Formula & Space group & System & Functional & Change of the net moment by a vacancy [μB] \\
\hline
LaCuTeS & P2$_{1}$/c, monoclinic & neutral v$_{S}$ & r2SCAN & 0.00 \\
Sr$_{2}$SnSe$_{4}$ & Ama2, orthorhombic & neutral v$_{Se}$ & r2SCAN & 0.00 \\
Rb$_{2}$Bi$_{4}$Se$_{7}$ & P2$_{1}$/m, monoclinic & neutral v$_{Se}$ & r2SCAN & 0.00 \\
ScRh$_{4}$In$_{3}$ & I4/mmm, tetragonal & neutral v$_{In}$ & r2SCAN & 0.00 \\
pyrite-type CdSe$_{2}$ & - & neutral v$_{Cd}$ & r²SCAN+rVV10 & 0.00 \\
Rh2Al9 & P21/c & neutral Al vacancy & r2SCAN & 0.00 \\
HgZnO$_{2}$ & R-3m, rhombohedral & neutral v$_{O}$ & r2SCAN & 0.00 \\
Tl$_{2}$SiSe$_{3}$ & P-1, triclinic & neutral v$_{Se}$ & r2SCAN & 0.00 \\
Sc$_{4}$HfN$_{4}$ & R-3m, rhombohedral & neutral v$_{N}$ & r2SCAN & 0.00 \\
Sr$_{3}$Ag$_{4}$Ga$_{4}$ & Immm, orthorhombic & neutral v$_{Sr}$ & r2SCAN & 0.00 \\
zircon-type ThGeO$_{4}$ & - & neutral v$_{O}$ & HSE06 & 0.00 \\
Nb2VO6 & P42/mnm & neutral O vacancy & r2SCAN & 0.00 \\